Relaxed structures from a DFT study of Si on C's site at the Si core of the Frank partial of vacancy type in SiC (P63mc)

They can include metastable forms and reference structures, such as a clean host or a free molecule. Learned potentials proposed many of the starting structures, and made any amorphous part.

The defect in the perfect supercell (C383Si385, charge +2, net moment 0.1 μB), relaxed in r2SCAN with forces of up to 0.15 eV/Å left:
768
Lattice="15.992 -20.1532 0 15.992 20.1532 0 0 0 12.3107" pbc="T T T"
Si 18.032 -17.526 0.033
C 17.817 -15.675 0.007
C 15.993 -13.225 0
C 21.326 -13.222 0.002
Si 19.553 -12.58 0.001
C 8.882 -10.699 -0.001
C 19.548 -10.692 0.001
Si 10.657 -10.069 -0.001
Si 15.992 -10.065 0
Si 21.326 -10.07 0.002
C 10.66 -8.184 0
C 15.992 -8.181 0
C 21.323 -8.185 0.001
Si 7.109 -7.56 0.001
Si 12.437 -7.552 0
Si 17.77 -7.551 0.001
Si 23.101 -7.556 0.001
C 7.11 -5.665 0.001
C 12.438 -5.66 0
C 17.769 -5.659 0
C 23.099 -5.662 0
Si 5.334 -5.047 0.001
Si 10.662 -5.038 0
Si 15.992 -5.035 0
Si 21.322 -5.037 -0.001
Si 26.652 -5.046 -0.001
C 5.335 -3.156 0.002
C 26.651 -3.155 -0.001
C 10.662 -3.15 0.001
C 15.992 -3.148 0
C 21.322 -3.15 0
Si 3.558 -2.536 0.002
Si 8.887 -2.521 0.002
Si 14.215 -2.518 0
Si 19.544 -2.518 0
C 3.558 -0.633 0.005
C 8.887 -0.625 0.003
C 14.215 -0.624 0.001
C 19.544 -0.624 0
Si 5.34 -0.006 0.005
Si 10.665 -0.002 0.003
Si 15.992 -0.001 0.001
Si 21.32 -0.001 -0.001
C 5.343 1.889 0.007
C 10.665 1.887 0.002
C 15.992 1.887 0
Si 7.126 2.521 0.005
Si 12.442 2.519 0.002
Si 17.767 2.518 0
C 7.114 4.414 0.003
C 12.44 4.412 0.001
C 17.768 4.412 -0.001
Si 5.341 5.046 0.003
Si 10.665 5.038 0.001
Si 15.991 5.035 -0.001
C 10.662 6.925 0.001
C 15.992 6.923 0
C 21.321 6.925 -0.001
Si 8.887 7.558 0.001
Si 14.215 7.553 0
Si 19.544 7.554 -0.001
C 14.215 9.447 0.001
C 19.546 9.448 0
C 8.884 9.451 0.001
Si 10.662 10.073 0.001
Si 15.992 10.068 0.001
Si 21.322 10.072 0
C 10.66 11.96 0
C 15.992 11.955 0
C 21.325 11.959 0
Si 12.437 12.586 0.001
Si 17.77 12.583 0.001
C 12.436 14.48 0
C 17.771 14.477 0.001
Si 15.992 15.092 0
C 15.992 16.988 0.001
Si 15.993 19.849 0.006
Si 13.3 -15.078 1.538
C 13.319 -13.206 1.538
C 18.666 -13.201 1.548
Si 11.539 -12.581 1.536
Si 16.884 -12.58 1.539
C 11.547 -10.692 1.537
C 16.881 -10.691 1.538
C 22.212 -10.698 1.54
Si 7.994 -10.076 1.539
Si 13.325 -10.068 1.539
Si 18.66 -10.067 1.541
C 7.996 -8.189 1.539
C 13.326 -8.183 1.538
C 18.658 -8.183 1.539
C 23.988 -8.188 1.539
Si 9.772 -7.555 1.54
Si 15.103 -7.551 1.539
Si 20.435 -7.553 1.54
Si 25.765 -7.56 1.54
C 9.774 -5.662 1.54
C 15.103 -5.659 1.539
C 20.434 -5.66 1.539
C 25.764 -5.666 1.539
Si 7.998 -5.041 1.54
Si 13.327 -5.036 1.539
Si 18.657 -5.035 1.538
Si 23.987 -5.04 1.538
C 2.68 -3.177 1.543
C 7.998 -3.152 1.541
C 23.987 -3.151 1.538
C 29.31 -3.176 1.548
C 13.327 -3.149 1.54
C 18.657 -3.148 1.539
Si 6.223 -2.524 1.542
Si 11.551 -2.519 1.54
Si 16.88 -2.517 1.539
Si 22.209 -2.519 1.538
Si 27.535 -2.529 1.539
C 6.223 -0.627 1.543
C 11.551 -0.625 1.541
C 16.88 -0.624 1.539
C 22.209 -0.625 1.538
C 27.536 -0.629 1.539
Si 2.68 -0.018 1.547
Si 8.003 -0.003 1.543
Si 13.328 -0.001 1.541
Si 18.656 0 1.539
Si 23.983 -0.002 1.538
Si 29.314 -0.021 1.542
C 8.004 1.887 1.544
C 13.328 1.887 1.54
C 18.655 1.887 1.538
C 23.981 1.887 1.536
C 29.277 1.884 1.549
Si 9.782 2.519 1.542
Si 15.104 2.518 1.54
Si 20.43 2.519 1.538
Si 25.752 2.522 1.534
C 4.457 4.419 1.548
C 9.777 4.413 1.541
C 15.104 4.412 1.539
C 20.432 4.412 1.537
C 25.761 4.416 1.534
Si 8.003 5.041 1.542
Si 13.328 5.036 1.539
Si 18.655 5.036 1.538
Si 23.981 5.04 1.535
C 7.998 6.927 1.541
C 13.326 6.923 1.54
C 18.656 6.923 1.539
C 23.986 6.927 1.537
Si 6.224 7.563 1.542
Si 11.551 7.555 1.54
Si 16.88 7.553 1.539
Si 22.207 7.557 1.538
C 11.549 9.449 1.54
C 16.881 9.447 1.54
C 22.211 9.45 1.539
Si 7.998 10.077 1.54
Si 13.327 10.069 1.54
Si 18.657 10.069 1.54
C 13.325 11.957 1.54
C 18.659 11.957 1.54
Si 15.103 12.582 1.54
Si 20.437 12.586 1.54
C 15.102 14.477 1.541
C 20.441 14.479 1.54
Si 13.322 15.092 1.543
Si 18.665 15.092 1.54
C 15.084 -15.679 1.577
Si 18.682 -15.074 1.558
C 0.916 -0.701 1.581
C 2.736 1.886 1.586
Si 4.501 2.524 1.574
Si 16.898 17.573 1.566
Si 14.988 -17.524 1.77
C 16.004 -18.27 3.133
Si 17.788 -17.618 3.098
C 17.773 -15.724 3.08
Si 16.003 -15.074 3.099
C 10.658 -13.222 3.076
C 15.997 -13.202 3.085
C 21.327 -13.221 3.082
Si 14.213 -12.58 3.079
Si 19.554 -12.577 3.086
C 8.883 -10.7 3.077
C 14.215 -10.692 3.078
C 19.549 -10.689 3.082
Si 10.659 -10.071 3.078
Si 15.993 -10.066 3.079
Si 21.327 -10.07 3.08
C 10.661 -8.186 3.078
C 15.992 -8.182 3.078
C 21.324 -8.184 3.078
Si 7.108 -7.559 3.079
Si 12.438 -7.553 3.078
Si 17.769 -7.551 3.079
Si 23.101 -7.555 3.078
C 7.11 -5.665 3.079
C 12.438 -5.66 3.078
C 17.769 -5.659 3.078
C 23.099 -5.662 3.077
Si 5.334 -5.046 3.079
Si 10.662 -5.038 3.078
Si 15.992 -5.035 3.077
Si 21.322 -5.037 3.077
Si 26.651 -5.045 3.078
C 5.336 -3.155 3.081
C 26.65 -3.154 3.079
C 10.663 -3.15 3.079
C 15.992 -3.148 3.078
C 21.322 -3.149 3.077
Si 3.561 -2.531 3.083
Si 8.887 -2.521 3.079
Si 14.215 -2.518 3.078
Si 19.544 -2.518 3.077
Si 24.872 -2.523 3.077
C 3.564 -0.631 3.086
C 8.887 -0.626 3.081
C 14.215 -0.624 3.079
C 19.544 -0.624 3.077
C 24.871 -0.627 3.077
C 30.208 -0.634 3.077
Si 5.344 -0.006 3.087
Si 10.665 -0.001 3.081
Si 15.992 0 3.079
Si 21.32 -0.001 3.077
Si 26.645 -0.007 3.079
C 5.363 1.885 3.101
C 10.665 1.887 3.081
C 15.991 1.887 3.078
C 21.318 1.887 3.076
C 26.632 1.884 3.078
Si 7.132 2.521 3.091
Si 12.443 2.519 3.08
Si 17.767 2.518 3.077
Si 23.091 2.52 3.075
Si 28.39 2.526 3.1
C 7.116 4.415 3.083
C 12.44 4.412 3.079
C 17.767 4.412 3.077
C 23.096 4.414 3.074
C 28.421 4.418 3.078
Si 5.344 5.047 3.088
Si 10.665 5.038 3.079
Si 15.991 5.036 3.077
Si 21.318 5.037 3.075
Si 26.639 5.046 3.074
C 10.662 6.925 3.079
C 15.991 6.923 3.078
C 21.321 6.925 3.077
Si 8.887 7.559 3.079
Si 14.215 7.553 3.078
Si 19.544 7.555 3.077
Si 24.87 7.561 3.076
C 14.215 9.447 3.079
C 19.546 9.448 3.078
C 8.884 9.451 3.079
Si 10.662 10.073 3.079
Si 15.992 10.068 3.079
Si 21.322 10.073 3.079
C 10.66 11.96 3.078
C 15.992 11.956 3.079
C 21.324 11.96 3.079
Si 12.437 12.586 3.08
Si 17.77 12.585 3.08
C 12.434 14.479 3.082
C 17.77 14.479 3.08
Si 15.989 15.091 3.084
C 15.988 16.975 3.09
Si 14.214 17.615 3.078
Si 15.993 20.131 3.086
C 15.104 -15.734 4.621
Si 13.322 -15.105 4.615
Si 18.667 -15.104 4.624
C 13.326 -13.221 4.614
C 18.662 -13.218 4.62
Si 11.546 -12.589 4.615
Si 16.888 -12.576 4.621
C 11.549 -10.697 4.615
C 16.884 -10.688 4.618
C 22.213 -10.698 4.619
Si 7.994 -10.076 4.617
Si 13.325 -10.069 4.617
Si 18.661 -10.065 4.619
C 7.996 -8.189 4.617
C 13.326 -8.184 4.616
C 18.658 -8.181 4.618
C 23.988 -8.188 4.617
Si 9.772 -7.556 4.617
Si 15.103 -7.551 4.617
Si 20.436 -7.552 4.617
Si 25.765 -7.56 4.617
C 9.774 -5.662 4.617
C 15.104 -5.659 4.616
C 20.434 -5.66 4.616
C 25.763 -5.665 4.617
Si 7.997 -5.041 4.617
Si 13.327 -5.036 4.616
Si 18.657 -5.035 4.616
Si 23.986 -5.04 4.616
C 2.667 -3.157 4.619
C 7.999 -3.152 4.619
C 23.986 -3.151 4.616
C 29.316 -3.157 4.617
C 13.327 -3.149 4.617
C 18.657 -3.148 4.616
Si 6.224 -2.524 4.62
Si 11.551 -2.519 4.617
Si 16.88 -2.517 4.616
Si 22.208 -2.519 4.615
Si 27.538 -2.525 4.616
C 0.892 -0.633 4.621
C 6.226 -0.629 4.624
C 11.552 -0.625 4.619
C 16.88 -0.624 4.617
C 22.208 -0.625 4.616
C 27.54 -0.627 4.615
Si 2.671 -0.006 4.622
Si 8.004 -0.003 4.622
Si 13.329 -0.001 4.619
Si 18.655 -0.001 4.617
Si 23.982 -0.002 4.616
Si 29.315 -0.007 4.617
C 2.676 1.888 4.626
C 8.009 1.886 4.626
C 13.328 1.887 4.618
C 18.654 1.887 4.615
C 23.978 1.887 4.614
C 29.315 1.889 4.614
Si 4.457 2.521 4.628
Si 9.784 2.519 4.622
Si 15.105 2.518 4.618
Si 20.428 2.519 4.614
Si 25.747 2.522 4.619
C 4.448 4.416 4.621
C 9.777 4.413 4.619
C 15.104 4.412 4.617
C 20.431 4.412 4.614
C 25.758 4.415 4.613
Si 8.004 5.041 4.621
Si 13.328 5.036 4.617
Si 18.654 5.036 4.615
Si 23.979 5.04 4.613
C 7.999 6.927 4.62
C 13.327 6.923 4.617
C 18.656 6.923 4.616
C 23.985 6.927 4.615
Si 6.225 7.564 4.62
Si 11.551 7.556 4.617
Si 16.88 7.553 4.616
Si 22.207 7.557 4.615
C 11.549 9.449 4.618
C 16.881 9.447 4.617
C 22.211 9.45 4.617
Si 7.998 10.078 4.618
Si 13.327 10.069 4.618
Si 18.657 10.07 4.618
C 13.325 11.957 4.618
C 18.658 11.958 4.618
Si 15.102 12.584 4.619
Si 20.435 12.59 4.617
C 15.1 14.477 4.62
C 20.435 14.486 4.617
Si 13.324 15.104 4.617
Si 18.658 15.105 4.618
Si 16.882 17.62 4.621
Si 15.1 -17.627 4.655
C 26.643 1.888 6.149
C 28.425 4.416 6.15
C 16 -18.271 6.153
Si 17.777 -17.631 6.162
C 17.771 -15.735 6.158
Si 15.997 -15.101 6.155
C 10.659 -13.224 6.153
C 15.995 -13.216 6.154
C 21.326 -13.223 6.158
Si 14.215 -12.586 6.154
Si 19.552 -12.586 6.157
C 8.884 -10.7 6.155
C 14.216 -10.694 6.154
C 19.548 -10.694 6.156
Si 10.66 -10.073 6.155
Si 15.992 -10.065 6.155
Si 21.326 -10.071 6.157
C 10.661 -8.186 6.155
C 15.992 -8.181 6.155
C 21.323 -8.185 6.156
Si 7.107 -7.559 6.156
Si 12.437 -7.553 6.155
Si 23.1 -7.556 6.156
Si 17.769 -7.55 6.156
C 7.108 -5.664 6.156
C 12.439 -5.66 6.155
C 17.769 -5.658 6.155
C 23.098 -5.663 6.155
Si 5.332 -5.044 6.156
Si 10.662 -5.038 6.155
Si 15.992 -5.035 6.155
Si 21.322 -5.037 6.154
Si 26.651 -5.043 6.154
C 5.332 -3.154 6.158
C 10.663 -3.15 6.157
C 26.651 -3.153 6.154
C 15.992 -3.148 6.156
C 21.321 -3.15 6.155
Si 3.556 -2.525 6.158
Si 8.888 -2.521 6.157
Si 14.216 -2.518 6.156
Si 19.544 -2.518 6.154
Si 24.873 -2.521 6.154
C 3.557 -0.627 6.16
C 8.889 -0.626 6.159
C 14.216 -0.624 6.157
C 19.543 -0.625 6.155
C 24.873 -0.626 6.154
C 30.207 -0.628 6.154
Si 5.337 -0.004 6.161
Si 10.666 -0.002 6.159
Si 15.992 -0.001 6.156
Si 21.318 -0.001 6.155
Si 26.647 -0.003 6.153
C 5.339 1.887 6.162
C 10.667 1.886 6.159
C 15.992 1.887 6.156
C 21.315 1.887 6.152
Si 7.118 2.52 6.16
Si 12.444 2.519 6.158
Si 17.767 2.518 6.155
Si 23.086 2.52 6.152
Si 28.414 2.522 6.152
C 7.112 4.414 6.158
C 12.441 4.412 6.157
C 17.768 4.412 6.155
C 23.094 4.413 6.152
Si 5.338 5.043 6.159
Si 10.666 5.038 6.156
Si 15.991 5.035 6.155
Si 21.317 5.038 6.152
Si 26.645 5.043 6.151
C 10.663 6.925 6.157
C 15.992 6.923 6.156
C 21.32 6.925 6.154
Si 8.888 7.559 6.157
Si 14.215 7.553 6.156
Si 19.543 7.555 6.154
Si 24.872 7.56 6.153
C 14.215 9.446 6.156
C 19.546 9.448 6.155
C 8.885 9.452 6.157
Si 10.662 10.074 6.157
Si 15.992 10.068 6.156
Si 21.322 10.074 6.156
C 10.66 11.961 6.156
C 15.993 11.956 6.156
C 21.323 11.962 6.156
Si 12.437 12.589 6.156
Si 17.769 12.588 6.156
C 12.435 14.484 6.155
C 17.768 14.484 6.156
Si 15.99 15.102 6.156
C 15.99 16.994 6.156
Si 14.213 17.625 6.155
Si 15.993 20.143 6.156
Si 15.096 -17.629 7.657
C 15.101 -15.733 7.685
Si 13.32 -15.106 7.687
Si 18.663 -15.106 7.694
C 13.325 -13.221 7.691
C 18.661 -13.219 7.695
Si 11.545 -12.589 7.691
Si 16.886 -12.576 7.689
C 11.549 -10.697 7.693
C 16.883 -10.689 7.692
C 22.213 -10.698 7.695
Si 7.994 -10.076 7.693
Si 13.325 -10.068 7.692
Si 18.66 -10.065 7.694
C 7.996 -8.189 7.694
C 13.326 -8.183 7.693
C 18.658 -8.181 7.694
C 23.988 -8.188 7.695
Si 9.772 -7.555 7.694
Si 15.103 -7.551 7.695
Si 20.435 -7.552 7.695
Si 25.764 -7.56 7.694
C 9.774 -5.662 7.694
C 15.103 -5.659 7.694
C 20.434 -5.66 7.694
C 25.763 -5.666 7.693
Si 7.997 -5.041 7.694
Si 13.327 -5.036 7.694
Si 18.657 -5.035 7.694
Si 23.986 -5.04 7.693
C 2.667 -3.157 7.696
C 7.999 -3.152 7.696
C 23.985 -3.152 7.692
C 29.316 -3.157 7.692
C 13.328 -3.149 7.695
C 18.657 -3.148 7.694
Si 6.223 -2.524 7.695
Si 11.552 -2.519 7.695
Si 16.88 -2.517 7.694
Si 22.208 -2.52 7.693
Si 27.538 -2.524 7.692
C 0.89 -0.633 7.693
C 6.224 -0.628 7.697
C 11.552 -0.625 7.697
C 16.88 -0.624 7.695
C 22.206 -0.626 7.693
C 27.538 -0.627 7.691
Si 2.668 -0.005 7.699
Si 8.003 -0.004 7.698
Si 13.329 -0.001 7.696
Si 18.655 -0.001 7.695
Si 23.98 -0.002 7.691
Si 29.313 -0.005 7.69
C 2.67 1.889 7.7
C 8.004 1.886 7.696
C 13.329 1.887 7.696
C 18.655 1.887 7.693
C 23.973 1.887 7.686
C 29.309 1.89 7.683
Si 4.451 2.522 7.696
Si 9.782 2.519 7.697
Si 15.105 2.518 7.696
Si 20.429 2.519 7.693
Si 25.74 2.521 7.683
C 4.445 4.416 7.697
C 9.777 4.413 7.696
C 15.104 4.412 7.695
C 20.432 4.412 7.692
C 25.756 4.415 7.687
Si 8.002 5.041 7.694
Si 13.328 5.036 7.695
Si 18.655 5.036 7.693
Si 23.979 5.041 7.689
C 7.999 6.927 7.696
C 13.327 6.923 7.695
C 18.656 6.923 7.694
C 23.985 6.927 7.692
Si 6.224 7.563 7.695
Si 11.551 7.556 7.695
Si 16.88 7.553 7.694
Si 22.207 7.557 7.692
C 11.55 9.449 7.695
C 16.881 9.447 7.695
C 22.21 9.45 7.693
Si 7.998 10.078 7.696
Si 13.327 10.069 7.695
Si 18.657 10.07 7.695
C 13.325 11.956 7.693
C 18.658 11.959 7.694
Si 15.102 12.584 7.693
Si 20.435 12.59 7.695
C 15.1 14.477 7.691
C 20.435 14.486 7.695
Si 13.324 15.104 7.692
Si 18.658 15.105 7.695
Si 16.881 17.621 7.692
C 15.993 -18.268 9.167
Si 17.77 -17.618 9.23
C 17.767 -15.725 9.238
Si 15.993 -15.077 9.21
C 10.656 -13.221 9.23
C 15.995 -13.202 9.224
C 21.326 -13.222 9.234
Si 14.211 -12.579 9.227
Si 19.553 -12.579 9.227
C 8.883 -10.699 9.232
C 14.214 -10.691 9.231
C 19.548 -10.691 9.232
Si 10.658 -10.07 9.231
Si 15.992 -10.066 9.232
Si 21.326 -10.07 9.234
C 10.661 -8.185 9.232
C 15.992 -8.182 9.233
C 21.323 -8.185 9.233
Si 7.108 -7.559 9.233
Si 12.437 -7.553 9.233
Si 17.769 -7.551 9.233
Si 23.101 -7.556 9.234
C 7.109 -5.665 9.233
C 12.438 -5.66 9.233
C 17.769 -5.659 9.233
C 23.099 -5.662 9.233
Si 5.333 -5.046 9.233
Si 10.662 -5.038 9.233
Si 15.992 -5.035 9.233
Si 21.322 -5.037 9.232
Si 26.65 -5.045 9.231
C 5.335 -3.155 9.235
C 26.649 -3.155 9.229
C 10.663 -3.15 9.234
C 15.992 -3.148 9.233
C 21.322 -3.15 9.233
Si 3.559 -2.53 9.232
Si 8.887 -2.521 9.234
Si 14.216 -2.518 9.233
Si 19.544 -2.518 9.233
Si 24.871 -2.523 9.23
C 3.561 -0.63 9.235
C 8.887 -0.626 9.236
C 14.216 -0.624 9.235
C 19.544 -0.624 9.233
C 24.869 -0.628 9.23
C 30.205 -0.633 9.23
Si 5.34 -0.007 9.236
Si 10.665 -0.002 9.236
Si 15.992 -0.001 9.234
Si 21.319 -0.001 9.232
Si 26.64 -0.004 9.226
C 5.349 1.884 9.226
C 10.665 1.887 9.235
C 15.992 1.887 9.233
C 21.318 1.887 9.231
C 26.618 1.886 9.214
Si 7.126 2.522 9.234
Si 12.443 2.518 9.235
Si 17.768 2.518 9.233
Si 23.091 2.519 9.23
Si 28.373 2.522 9.201
C 7.114 4.414 9.234
C 12.44 4.412 9.234
C 17.768 4.412 9.232
C 23.096 4.413 9.23
C 28.416 4.419 9.222
Si 5.341 5.046 9.229
Si 10.665 5.038 9.234
Si 15.992 5.035 9.233
Si 21.318 5.037 9.23
Si 26.639 5.046 9.225
C 10.662 6.925 9.235
C 15.992 6.923 9.233
C 21.321 6.925 9.232
Si 8.887 7.559 9.234
Si 14.216 7.553 9.233
Si 19.544 7.555 9.232
Si 24.87 7.562 9.23
C 14.215 9.447 9.233
C 19.546 9.448 9.233
C 8.884 9.451 9.234
Si 10.662 10.073 9.234
Si 15.992 10.068 9.234
Si 21.322 10.073 9.233
C 10.66 11.96 9.233
C 15.992 11.956 9.232
C 21.324 11.96 9.232
Si 12.437 12.586 9.231
Si 17.77 12.585 9.233
C 12.434 14.479 9.228
C 17.769 14.479 9.233
Si 15.988 15.091 9.227
C 15.986 16.976 9.222
Si 14.212 17.617 9.23
Si 15.988 20.139 9.227
Si 14.964 -17.535 10.558
C 15.077 -15.672 10.731
C 0.912 -0.699 10.732
C 2.707 1.884 10.75
C 29.242 1.887 10.726
Si 16.895 17.574 10.746
Si 13.301 -15.076 10.755
Si 18.678 -15.079 10.757
C 13.315 -13.202 10.767
C 18.664 -13.205 10.768
Si 11.538 -12.579 10.768
Si 16.882 -12.58 10.768
C 11.545 -10.691 10.771
C 16.881 -10.692 10.772
C 22.212 -10.698 10.773
Si 7.994 -10.076 10.771
Si 13.324 -10.068 10.771
Si 18.66 -10.068 10.772
C 7.996 -8.189 10.771
C 13.326 -8.183 10.771
C 18.657 -8.183 10.772
C 23.988 -8.189 10.772
Si 9.772 -7.555 10.771
Si 15.103 -7.551 10.772
Si 20.435 -7.553 10.773
Si 25.765 -7.561 10.772
C 9.774 -5.662 10.772
C 15.103 -5.659 10.772
C 20.434 -5.66 10.772
C 25.764 -5.666 10.771
Si 7.998 -5.041 10.772
Si 13.327 -5.036 10.771
Si 18.657 -5.035 10.771
Si 23.987 -5.04 10.771
C 2.679 -3.176 10.772
C 7.998 -3.152 10.774
C 23.986 -3.151 10.771
C 29.308 -3.177 10.76
C 13.327 -3.149 10.773
C 18.657 -3.148 10.772
Si 6.223 -2.524 10.774
Si 11.551 -2.519 10.773
Si 16.88 -2.517 10.772
Si 22.209 -2.52 10.771
Si 27.534 -2.529 10.767
C 6.223 -0.627 10.776
C 11.551 -0.625 10.774
C 16.88 -0.624 10.773
C 22.208 -0.625 10.771
C 27.533 -0.63 10.765
Si 2.675 -0.019 10.777
Si 8.002 -0.003 10.775
Si 13.328 -0.001 10.774
Si 18.656 -0.001 10.772
Si 23.983 -0.002 10.77
Si 29.307 -0.013 10.762
C 8.003 1.887 10.774
C 13.328 1.887 10.773
C 18.655 1.887 10.771
C 23.98 1.887 10.769
Si 4.489 2.525 10.762
Si 9.782 2.519 10.775
Si 15.105 2.518 10.773
Si 20.43 2.519 10.771
Si 25.75 2.521 10.765
C 4.454 4.418 10.771
C 9.776 4.413 10.774
C 15.104 4.412 10.772
C 20.432 4.412 10.77
C 25.76 4.415 10.767
Si 8.002 5.041 10.773
Si 13.328 5.036 10.772
Si 18.655 5.036 10.771
Si 23.981 5.04 10.768
C 7.998 6.927 10.774
C 13.327 6.923 10.773
C 18.657 6.923 10.771
C 23.985 6.927 10.77
Si 6.224 7.563 10.773
Si 11.551 7.555 10.773
Si 16.88 7.553 10.772
Si 22.207 7.557 10.77
C 11.549 9.449 10.773
C 16.881 9.447 10.772
C 22.21 9.45 10.771
Si 7.998 10.077 10.773
Si 13.327 10.069 10.773
Si 18.657 10.069 10.772
C 13.325 11.957 10.771
C 18.659 11.957 10.772
Si 15.103 12.583 10.772
Si 20.437 12.587 10.773
C 15.102 14.477 10.771
C 20.44 14.48 10.773
Si 13.321 15.092 10.765
Si 18.664 15.092 10.772
Si 15.994 -18.302 12.291
Si 15.992 -15.112 12.301
C 10.657 -13.221 12.308
Si 14.211 -12.581 12.306
C 14.216 -10.692 12.309
Si 24.873 -2.522 12.309
C 30.158 -0.699 12.307
C 24.874 -0.625 12.309
Si 26.649 -0.003 12.308
C 21.319 1.887 12.309
C 26.645 1.889 12.306
Si 23.092 2.519 12.308
Si 28.412 2.535 12.298
C 23.096 4.413 12.308
C 28.43 4.428 12.304
Si 21.319 5.037 12.308
Si 26.643 5.046 12.305
Si 24.87 7.562 12.308
Si 14.182 17.574 12.308
